{"compound": "Al1 Ru1", "space_group": "P4/mmm", "system": "Ge incorporated on the Al sublattice (Ge_Al), biaxial ε_∥ = -2.4% on (001), doping level 1/16", "method": "DFT (PBEsol)", "N(E) within ~0.4 eV of E_F [states/eV per atom]": 0.673}
{"compound": "LiNbO3-type MgTiO3", "space_group": "R3c", "method": "rigid-ion Morse (force field)", "polycrystalline shear modulus in the Voigt-Reuss-Hill approximation [GPa]": 103.7, "E_VRH [GPa]": 264.2, "second-order elastic constant C11 [GPa]": 344.7, "second-order elastic constant C12 [GPa]": 127.0, "second-order elastic constant C13 [GPa]": 119.3, "second-order elastic constant C33 [GPa]": 333.1}
{"compound": "MgNiO2", "space_group": "R-3m", "system": "neutral H interstitial, 28-atom cell, from the pure elements", "method": "revTPSS", "remark": "doubtful: it includes the strain energy of another functional's geometry", "E_f [eV]": 2.17}
{"compound": "CoAgAl2", "space_group": "P4/mmm", "system": "(110) surface, 8.1 Å film", "method": "DFT (PBEsol)", "mean nearest-neighbour distance [Å]": 2.488, "extent of the slab's atomic coordinates along the surface normal [Å]": 6.207, "shortest interatomic distance [Å]": 2.328}
{"compound": "As2 Ba1 Co1 Cu1", "space_group": "I-4m2", "method": "PET-OMat-S (machine-learned potential)", "average volume per atom [Å³/atom]": 20.8}
{"compound": "B1 ZrN(001) surface", "system": "18.2 Å thick", "method": "DFT (PBEsol)", "surface energy [J m⁻²]": 1.58}
{"compound": "ordered Ta0.5Nb0.5C", "space_group": "P-6m2", "method": "DFT (PBEsol)", "N(E) within ~0.4 eV of E_F [states/eV per atom]": 0.228}
{"compound": "Ga3AsSb2", "space_group": "I-4m2", "system": "(100) surface, 4.2 Å film", "method": "DFT (PBEsol)", "theoretical band gap E_g [eV]": 0.74}
{"compound": "Hf2 O5 Rb2", "space_group": "P4/mmm", "method": "DFT (PBE)", "a [Å]": 4.063, "lattice constant c [Å]": 9.144}
{"compound": "Al1 B1 In2 Sb4", "space_group": "P1", "method": "DFT (PBEsol)", "a [Å]": 4.288, "unit-cell edge length b [Å]": 7.503, "lattice constant c [Å]": 7.536, "crystal density [g cm⁻³]": 5.465, "mean nearest-neighbour distance [Å]": 2.519, "average nearest-neighbor distance around B (CN = 4) [Å]": 2.398}
{"compound": "InGaSb2", "space_group": "Cm", "system": "Pb substituting for Ga (6-fold site), 1 in 8", "method": "r2SCAN meta-GGA", "N(E) within ~0.4 eV of E_F [states/eV per atom]": 0.382}
{"compound": "Hf1 Rh3(111) surface", "space_group": "Pm-3m", "system": "6.8 Å thick", "experimental value": "bulk Hf1 Rh3 (Cu3Au type, Pm-3m): band gap = 0 eV (a metal, no gap)", "method": "RPBE", "theoretical band gap E_g [eV]": 0.00}
{"compound": "M-YTaO4", "space_group": "C2/c", "method": "DFT (PBE)", "average high-frequency dielectric constant": 4.611, "direction-averaged n(0)": 2.147}
{"compound": "Co4 Nb1 Ti1", "space_group": "F-43m", "method": "rev-vdW-DF2", "N(E) within ~0.4 eV of E_F [states/eV per atom]": 1.455, "spin polarization around the Fermi energy [%]": -1.46, "max. atomic spin moment m_s [Bohr magnetons]": 0.068}
{"compound": "As4 Ga1 In5 P2", "space_group": "P1", "method": "DFT (PBEsol)", "theoretical E_gap (HOMO-LUMO) [eV]": 0.000}
{"compound": "Ni1 Ti1", "system": "(010)-cut slab, thickness ≈ 10 Å", "method": "r2SCAN meta-GGA", "vacuum work function [eV]": 4.35}